First-principles data

HSE06 gives a V(Zr) center in Nb2ZrZnO8 [No. 3] (remark: further charges may be stable) a transition level above valence band (+2/+1) of 0.69 eV, a transition level below conduction band (+2/+1) of 4.17 eV, a transition level above valence band (+1/0) of 0.77 eV, a transition level below conduction band (+1/0) of 4.08 eV, a transition level above valence band (0/-4) of 1.79 eV and a transition level below conduction band (0/-4) of 3.07 eV.
r2SCAN with HSE06 band edges predicts that Ge vacancy in TlAlGeS3 [P21/m] has a transition level above valence band (0/-1) of 0.01 eV, a transition level below conduction band (0/-1) of 1.10 eV, a transition level above valence band (-1/-2) of 0.05 eV and a transition level below conduction band (-1/-2) of 1.06 eV.
r2SCAN with HSE06 band edges gives a Bi(i) center in Bi10O24Se3 [No. 5] a transition level above valence band (+3/+1) of 1.57 eV and a transition level below conduction band (+3/+1) of 2.33 eV.
HSE06 gives a Cu(Hf) center in ZrHfO4 [No. 65] a transition level above valence band (+1/-1) of 0.70 eV, a transition level below conduction band (+1/-1) of 4.61 eV, a transition level above valence band (-1/-2) of 1.22 eV, a transition level below conduction band (-1/-2) of 4.08 eV, a transition level above valence band (-2/-3) of 3.67 eV and a transition level below conduction band (-2/-3) of 1.64 eV.
HSE06 predicts that N on S's site in HgBeS2 [I-42d] has a transition level above valence band (+1/-1) of 0.71 eV and a transition level below conduction band (+1/-1) of 1.78 eV.
PBE0 gives an Y(Ge) center in quartz-type GeO2 (remark: Y_Ge can rearrange into a lower defect; the host may rearrange around Y_Ge(+1); the host may rearrange around Y_Ge(+2); a lower state of Y_Ge(+2) may be missing) a transition level above valence band (+2/+1) of 0.93 eV.
DD-RSH-CAM gives a N(S) center in Ga2MgSe2S2 [No. 166] (remark: further charges may be stable) a transition level above valence band (0/-1) of 1.09 eV and a transition level below conduction band (0/-1) of 1.90 eV.
r2SCAN predicts that the Cl(S)–Ag(Zn) pair in sphalerite (ZnS) has a transition level above valence band (+1/0) of 0.04 eV.